Calculated properties

| compound | space group | case | functional | remark | result | observed |
|---|---|---|---|---|---|---|
| t-hafnium dioxide | - | O(1s) photoemission peak, reference: IrO2, in space group 136 | DFT-r2SCAN | - | core-electron binding energy (CEBE) measured from the VB top 527.81 eV; BE shift -2.19 eV; core-level shift excluding final-state screening -3.85 eV; final-state contribution to the CLS 1.66 eV | - |
| Cu3NbSeS3 | R3m | - | DFT-r2SCAN | signs depend on the cell's orientation | e15 component of the piezoelectric stress tensor -0.06 C/m²; e22 component of the piezoelectric stress tensor -0.10 C/m²; e31 component of the piezoelectric stress tensor -0.07 C/m²; e33 component of the piezoelectric stress tensor 0.07 C/m² | - |
| BiTaO4 | Pnna | - | DFT-r2SCAN | - | √⟨u²⟩ per Cartesian component for Bi at 298 K 0.083 angstrom; √⟨u²⟩ per Cartesian component for Ta at 298 K 0.063 angstrom; √⟨u²⟩ per Cartesian component for O at 298 K 0.094 angstrom | - |
| tetragonal MgAs₄ | P4₁2₁2, No. 92 | - | DFT-r2SCAN | - | hull distance 0.0 meV atom⁻¹; atomisation energy per atom 2.94 eV/atom; ρ_calc 4.58 g cm⁻³ | density 4.62 g/cm³ |
| monoclinic Al₂GaTe₃ | C2/m, No. 12 | electrons as charge carriers | r2SCAN + SOC | - | peak τ-scaled power factor σS²/τ at 300 K 18 ×10¹⁰ W/(m K² s); peak τ-scaled power factor σS²/τ at 600 K 47 ×10¹⁰ W/(m K² s); peak τ-scaled power factor σS²/τ at 900 K 71 ×10¹⁰ W/(m K² s) | - |
| PrRh3C | Pm-3m | - | DFT-r2SCAN | - | room-temperature resistivity 25 μΩ·cm | - |
| monoclinic Zn₂Ca₂P₃ | C2/m, No. 12 | - | HSE06 + SOC | - | σ/τ at zero doping and T = 600 K 0.00076 ×10¹⁸ per Ω m s; σ/τ at zero doping and T = 900 K 0.028 ×10¹⁸ per Ω m s | - |
| monoclinic PrP₅ (praseodymium pentaphosphide) | P2₁/m, No. 11 | hole carriers | r2SCAN + SOC | The undoped crystal's own electrons and holes change the coefficient by 10 μV/K or more up to 10¹⁸ per cm³ at 300 K, up to 10²⁰ at 600 K and up to 10²⁰ at 900 K, and the second set's often at heavier doping and lower temperature too. Those values, of which some even have their sign reversed, hang on the gap, and on giving electrons and holes the same relaxation time. r2SCAN usually makes a gap too narrow. In the DFT code and without spin-orbit coupling, HSE06 gives these bands a gap of 0.53 eV | S at carrier concentration 1e+18 cm⁻³ and T = 300 K 138 uV/K; S at carrier concentration 1e+19 cm⁻³ and T = 300 K 263 uV/K; S at carrier concentration 1e+20 cm⁻³ and T = 300 K 115 uV/K; S at carrier concentration 1e+21 cm⁻³ and T = 300 K 48 uV/K | - |
| tetragonal InCuSiSe₄ | I4̄, No. 82 | - | r2SCAN+rVV10 | - | nearest-neighbour Si–Se distance 2.29 angstrom; nearest-neighbour Cu–Se distance 2.41 angstrom; nearest-neighbour In–Se distance 2.60 angstrom | - |
| tetragonal Sc₂Ba₃O₅Se | P4/mmm, No. 123 | T/K = 600 | DFT-r2SCAN | - | a-axis lattice thermal conductivity of a single 100 nm grain 2.2 W/m-K; b-axis lattice thermal conductivity of a single 100 nm grain 2.2 W/m-K; c-axis lattice thermal conductivity of a single 100 nm grain 0.78 W/m-K | - |
| half-Heusler SnAuHo | - | - | DFT-HSE06 | - | undoped Seebeck coefficient at 300 K in the density-of-states scattering model 60 uV/K; undoped Seebeck coefficient at 600 K in the density-of-states scattering model 28 uV/K; undoped Seebeck coefficient at 900 K in the density-of-states scattering model 18 uV/K | - |
| calcite-type zinc carbonate | - | electrons as charge carriers | r2SCAN + SOC | - | peak τ-scaled power factor σS²/τ at 300 K 7.2 ×10¹⁰ W/(m K² s); peak τ-scaled power factor σS²/τ at 600 K 19 ×10¹⁰ W/(m K² s); peak τ-scaled power factor σS²/τ at 900 K 35 ×10¹⁰ W/(m K² s) | - |
| BaSrMgSb2 | Cmc21 | - | r2SCAN+rVV10 and r2SCAN | - | frequency ω of the strongest infrared-active mode 136 cm^-1; maximum IR mode intensity 213 km/mol; sum of IR intensities 1123 km/mol; highest polar longitudinal optical phonon frequency 261 cm^-1 | - |
| chalcopyrite-ordered Ga₂SbAs | - | - | r2SCAN+rVV10 | - | mass-specific heat capacity at 300 K 0.281 J/g·K | - |
| monoclinic Al₂Mg₂CaN₄ | Cm, No. 8 | - | DFT-r2SCAN | - | stiffness coefficient c46 6.5 GPa | - |
| monoclinic MgSrBaSi₂O₇ | P2₁, No. 4 | - | DFT-r2SCAN | - | Kurtz–Perry effective second-harmonic generation coefficient dKP 0.20 pm/V; largest nonlinear optical coefficient d with fundamental and second harmonic polarised in the same direction 0.26 pm/V; Miller's ratio 0.035 pm/V | - |
| hexagonal MoW₃Te₂Se₆ | P6̄m2, No. 187 | T/K = 300 | r2SCAN+rVV10 | - | median mean free path of heat carriers 130 nm; median group velocity vg of the heat carriers 2.5 km s⁻¹; median lifetime of heat-carrying phonons 49 ps | - |
| rhombohedral AlGaAsP | R3m, No. 160 | - | DFT-r2SCAN | - | pressure coefficient dω/dp of the highest optical phonon 6.8 cm-1/GPa; mode Grüneisen parameter of the highest-frequency phonon 1.30; minimum mode Grüneisen parameter γ_min (ω ≥ 50 cm-1) -1.1; bulk modulus (K) 81 GPa | - |
| tetragonal Rh₂TeO₆ | P4₂/mnm, No. 136 | hole carriers | HSE06 + SOC | - | peak τ-scaled power factor σS²/τ at 300 K 16 ×10¹⁰ W/(m K² s); peak τ-scaled power factor σS²/τ at 600 K 22 ×10¹⁰ W/(m K² s); peak τ-scaled power factor σS²/τ at 900 K 25 ×10¹⁰ W/(m K² s) | - |
| PdIn6Ga2O8 | Fm-3m | - | DFT-r2SCAN | - | ε∞ 6.62; ionic permittivity 8.26; refractive index n 2.57; n_max − n_min 0.000; optical reflectivity at photon energies below Eg 0.194; high-frequency polarizability α∞ 39.0 Å³ per formula unit | - |
| rock-salt CsH | Fm-3m | - | r2SCAN+rVV10 and r2SCAN | - | mean LO phonon frequency ωLO 90 meV | - |
| monoclinic LiScP₂O₇ (lithium scandium pyrophosphate) | P2₁, No. 4 | T/K = 300 | DFT-r2SCAN | - | lattice component of thermal conductivity (κl) 3.4 W/m-K; lattice thermal conductivity without isotope scattering 3.4 W/m-K; lattice thermal conductivity at a crystallite size of 100 nm 2.4 W/m-K; lattice contribution to the thermal diffusivity 1.6 mm²/s; isochoric heat capacity Cv 2.12 MJ/(m³ K); heat-capacity-weighted phonon–phonon linewidth in per cent of frequency 2.3 | - |
| Ba2Sb2O5 | P21/c | - | DFT-r2SCAN | - | vibrational free energy at 50 K 45 meV atom⁻¹; vibrational free energy at 100 K 41 meV atom⁻¹; vibrational free energy at 200 K 24 meV atom⁻¹; vibrational free energy at 298 K -2 meV atom⁻¹; vibrational free energy at 600 K -123 meV atom⁻¹; vibrational free energy at 1000 K -341 meV atom⁻¹ | - |
| rhombohedral Pb₂Ba₃Cl₁₀ | R3̄m, No. 166 | - | r2SCAN+rVV10 | - | average on-site force constant of Ba 74 N/m; average on-site force constant of Pb 44 N/m; average on-site force constant of Cl 46 N/m | - |
| Ba2CdUO6 | Fm-3m | electrons | r2SCAN + SOC | The undoped crystal's own electrons and holes change the coefficient by 10 μV/K or more up to 10¹⁹ per cm³ at 900 K, and the second set's often at heavier doping and lower temperature too. Those values, of which some even have their sign reversed, hang on the gap, and on giving electrons and holes the same relaxation time. r2SCAN usually makes a gap too narrow. HSE06 gives these bands a gap of 3.32 eV; The electrons are so heavy that they may hop rather than move in bands, which the calculation assumes | S at carrier concentration 1e+18 cm⁻³ and T = 600 K -810 uV/K; S at carrier concentration 1e+19 cm⁻³ and T = 600 K -611 uV/K; S at carrier concentration 1e+20 cm⁻³ and T = 600 K -412 uV/K; S at carrier concentration 1e+21 cm⁻³ and T = 600 K -207 uV/K | - |
| monoclinic Na₂W₄O₁₃ (sodium tetratungstate) | C2/m, No. 12 | electrons as charge carriers | r2SCAN + SOC | - | S at carrier concentration 1e+18 cm⁻³ and T = 600 K -621 uV/K; S at carrier concentration 1e+19 cm⁻³ and T = 600 K -423 uV/K; S at carrier concentration 1e+20 cm⁻³ and T = 600 K -226 uV/K; S at carrier concentration 1e+21 cm⁻³ and T = 600 K -49 uV/K | - |
| Y4Sb3Te | Pmmm | - | DFT-r2SCAN | - | plasma frequency along the a axis 3.5 eV; ωp (E ∥ b) 3.5 eV; plasma frequency ωp along c 3.4 eV | - |
| tetragonal Sn₂BeMgP₄ | I4̄, No. 82 | - | DFT-r2SCAN | - | ε∞ 9.18; ionic permittivity 2.30; refractive index n 3.03; n_max − n_min 0.007; optical reflectivity at photon energies below Eg 0.254; high-frequency polarizability α∞ 31.2 Å³ per formula unit | - |
| trigonal LaAlP₂O₈ | P3̄, No. 147 | T/K = 300 | DFT-r2SCAN | - | cubic anharmonic force as a percentage of the harmonic force at classical thermal displacements 12; percentage share of four-phonon interactions in the scattering of heat-conducting phonons 17; percentage contribution of tunneling to thermal conductivity 16 | - |
| Sr4BiO(PO4)3 | P21/m | - | DFT-r2SCAN | has imaginary modes | ε∞ 3.05; ionic permittivity 8.31; refractive index n 1.75; n_max − n_min 0.029; optical reflectivity at photon energies below Eg 0.074; high-frequency polarizability α∞ 28.9 Å³ per formula unit | - |
| trigonal Zn₂CaN₂ | P3̄m1, No. 164 | hole carriers | r2SCAN + SOC | - | S at carrier concentration 1e+18 cm⁻³ and T = 600 K 633 uV/K; S at carrier concentration 1e+19 cm⁻³ and T = 600 K 436 uV/K; S at carrier concentration 1e+20 cm⁻³ and T = 600 K 246 uV/K; S at carrier concentration 1e+21 cm⁻³ and T = 600 K 107 uV/K | - |
| CoTi3Sn2(PO4)6 | P1 | - | r2SCAN+U and HSE06 | signs depend on the cell's orientation | piezoelectric constant d21 0.6 pC/N; piezoelectric constant d22 -0.5 pC/N; piezoelectric constant d23 0.0 pC/N; piezoelectric constant d24 -5.4 pC/N; piezoelectric constant d25 -0.3 pC/N; piezoelectric constant d26 -0.3 pC/N | - |